Calculated properties

| Crystal | Symmetry | Case | Method | Remark | Result | experiment |
|---|---|---|---|---|---|---|
| C2SiTi | P3m1 | - | r²SCAN | - | volume 11.7 Å³/atom | - |
| B4 OZn | - | pressure: 2 GPa | PBEsol | - | lattice constant a 3.217 Å; lattice constant c 5.193 Å; density 5.806 g/cm³; mean distance to the nearest neighbour 1.961 Å; shortest distance from Zn to its first shell of neighbours 1.961 Å; longest distance from Zn to its first shell of neighbours 1.968 Å | OZn (P63mc) at ambient pressure: density = 5.66 g/cm³ (300 K); OZn (zincite, P63mc) at ambient pressure: a = 3.25, c = 5.19 Å |
| vacancy-ordered double perovskite Rb2ZrCl6 | Fm-3m | - | r²SCAN | doubtful | hole mass (harmonic mean over directions) 1.665 m_e | - |
| fluorite-type CoSi2 | - | [001] axis strained uniaxially by -1% | PBEsol | - | resistivity from phonons at 300 K (in the basal plane) 8.943 μΩ cm; resistivity from phonons at 300 K (along c) 9.222 μΩ cm; electron-phonon coupling constant λ 0.376; electrons' mean free path at 300 K 10.86 nm | unstrained CoSi2 (fluorite, Fm-3m): resistivity = 15 μΩ cm (298 K, approximate) |